According to r2SCAN on HSE06 geometries, Sr on Hf's site in HfO2 (Pca21) (charge -1, spin 1/2, about C1 symmetry, nucleus: Hf with 7 O at 2.01 to 2.32 Å, 2.08 Å from the atom with the most spin) (remark: this charge is never the stable one; the electron may be partly the host's own; the isotropic part lacks core polarization) has an isotropic component of the ¹⁷⁷Hf hyperfine tensor of -21.4 MHz and an axial part (A∥ − A_iso)/2 of the ¹⁷⁷Hf hyperfine tensor of -0.85 MHz.